Q: What does PBEsol give for the GaCuPt2 (100) surface (I4/mmm) (6.0 Å thick layer)?
A: The surface energy σ is 1.90 J/m².